HF2⁻-induced splitting of the Zr–N bond in the oxidized zirconium nitride surface model ZrF3-NHZr(OH)3 under aqueous conditions, microsolvated by 3 extra waters, 1 mol/L etchant, metal binds the entering ligand first by ωB97M-V/C-PCM//B3LYP-D4 (remark: this method missed its lab check; includes the metal's uptake of water; the metal may hold too few waters; forms with a further bridge, which can be much lower, were left out) → Gibbs energy change ΔG for forming the prereaction complex from the separated reactants at 25 °C -167.4 kJ mol⁻¹, Gibbs energy of activation Δ‡G for TS1 measured from the isolated reactants (formation of the Zr-F bond, 25 °C) -161.7 kJ mol⁻¹, free-energy difference at 25 °C (first intermediate, with the bond intact and a non-water entering group attached to the metal, minus separated reactants) -254.6 kJ mol⁻¹, relative free energy of TS2 at 25 °C (Zr-F bond formation, separated reactants taken as zero) -195.4 kJ mol⁻¹, Gibbs free energy of the second intermediate (bond intact, new non-water ligand on the metal) relative to the separated reactants at 25 °C -296.7 kJ mol⁻¹, relative Gibbs energy of TS3 (Zr-N scission, 25 °C, separated reactants = 0) -201.7 kJ mol⁻¹